According to PBE+D3, Al₅As₂InP₄ (Cm) (remark: doubtful) has an effective mass of electrons of 0.35 m₀.
According to r2SCAN meta-GGA, SSeW (P3̄m1) has an effective mass of electrons of 0.50 m₀.
According to DFT (PBEsol), Bi₂LiNaO₆ (R32) has an effective mass of electrons of 0.58 m₀.
According to GLLB-SC, As₂CdSrZn (P3m1) has an effective mass of electrons of 0.12 m₀.
According to DFT (PBE), GeOS₃Si (P1) has an effective mass of electrons of 1.04 m₀.
According to DFT (PBE), AlAs₂Ga₂Sb (Cm) has an effective mass of electrons of 0.03 m₀.
According to r2SCAN meta-GGA, Br₅ClCs₂Te (I4mm) has an effective mass of electrons of 0.45 m₀.
According to PBE+D3(BJ), a two-dimensional crystal of SeTeW (P3̄m1) (1L) (remark: doubtful) has an effective mass of electrons of 0.54 m₀.
According to DFT-LDA, K4Li2AsP (Amm2) has an effective mass of electrons of 0.18 m₀.
According to LAK, AgCuP₈Sn₄Tl₂ (C2) has an effective mass of electrons of 0.04 m₀.
According to r2SCAN meta-GGA, Li2NbBiO6 (R-3) has an effective mass of electrons of 0.66 m₀.
At the DFT (PBEsol) level, AsFe₄S₄Sb₃ (P1) (remark: doubtful) shows an effective mass of electrons of 1.10 m₀.